| formula | system | method | remark | result |
|---|---|---|---|---|
| the reaction Al(CH3CH(CH2)CH3)2Cl* → Al(CH3CH(CH2)CH3)2* + Cl* on Al-terminated γ-TiAl(110) | - | optB88-vdW//rev-vdW-DF2 | the same calculation in rev-vdW-DF2 missed its lab check | activation barrier from the adsorbed reactant 0.19 eV; energy of the transition state relative to the gas-phase reactant -1.38 eV |
| bond scission of adsorbed Ta(C<sub>2</sub>H<sub>5</sub>)F<sub>4</sub> that gives TaF<sub>4</sub>* and C<sub>2</sub>H<sub>5</sub>* on the Al-terminated (110) surface of Al<sub>3</sub>Ta | - | rev-vdW-DF2 | this method missed its lab check; the saddle has no imaginary mode on a rigid slab; the saddle is mainly another motion than the bond's breaking | activation barrier from the adsorbed reactant 0.40 eV |
| the reaction TiCpCl2* → TiCl2* + (Cp)* on Al-terminated Al3Ti(110) | - | optB88-vdW//rev-vdW-DF2 | the same calculation in rev-vdW-DF2 missed its lab check; DFT didn't follow the whole path; an earlier saddle may be higher | activation barrier from the adsorbed reactant 1.34 eV |
| the reaction SiClI2* → SiI2* + Cl* on Si-terminated tetragonal MoSi2(112) | - | optB88-vdW//rev-vdW-DF2 | the same calculation in rev-vdW-DF2 missed its lab check; the saddle is mainly another motion than the bond's breaking | activation barrier from the adsorbed reactant 0.20 eV |
| HCO* → CH* + O* on Ru(10-11) | - | optB88-vdW//rev-vdW-DF2 | the same calculation in rev-vdW-DF2 missed its lab check | activation barrier from the adsorbed reactant 0.56 eV |
| elementary step cyclo[CH(SiI<sub>2</sub>)CHCHCHCH]_ads → Cp_ads + SiI<sub>2</sub>_ads at the silicon-terminated NiSi<sub>2</sub>(111) surface | - | RPBE//rev-vdW-DF2 | a reactant or product has no intact minimum | activation barrier from the adsorbed reactant 1.46 eV |
| the reaction CH3CH(OH)CH2NCH2* → CH3CH(O)CH2NCH2* + H* on Ni-terminated δ-Ni2Si(100) (axes b < a < c) | - | optB88-vdW//rev-vdW-DF2 | the same calculation in rev-vdW-DF2 missed its lab check | activation barrier from the adsorbed reactant 0.88 eV; energy of the transition state relative to the gas-phase reactant -1.04 eV |
| the reaction SiCl4* → SiCl3* + Cl* on W(110) | - | RPBE//rev-vdW-DF2 | the saddle is mainly another motion than the bond's breaking; the reactant is unbound in this method, so this means little | activation barrier from the adsorbed reactant 0.14 eV |
| SiHOC(CH<sub>3</sub>)(CHC(CH<sub>3</sub>)(O))(a) fragmentation to acac(a) + SiH(a) on (011)-oriented, Si-terminated RhSi (MnP type, axes chosen so that b < a < c) | acac: acetylacetonate | RPBE//rev-vdW-DF2 | - | activation barrier from the adsorbed reactant 1.24 eV |
| Mo(cyclo-CCHCHCHCH)* → Mo* + cyclo-CCHCHCHCH* on Mo(111) | - | r²SCAN+rVV10//rev-vdW-DF2 | the same calculation in rev-vdW-DF2 missed its lab check; the saddle has no imaginary mode on a rigid slab | activation barrier from the adsorbed reactant 0.83 eV |
| reaction (Cp)* → cyclo[CCHCHCHCH]* + H* on Al-terminated θ-CuAl2(001) | - | rev-vdW-DF2 | this method missed its lab check; a much lower path may exist | activation barrier from the adsorbed reactant 1.34 eV |
| the reaction HCOOH* → CHOH* + O* on Rh(111) precovered with 6.0 CO per nm² | 1.01 nm² cell | optB88-vdW//rev-vdW-DF2 | the same calculation in rev-vdW-DF2 missed its lab check on clean surfaces' barriers | activation barrier from the adsorbed reactant 1.34 eV; reverse activation barrier from the separately adsorbed products 0.71 eV; energy of the transition state relative to the gas-phase reactant 0.28 eV |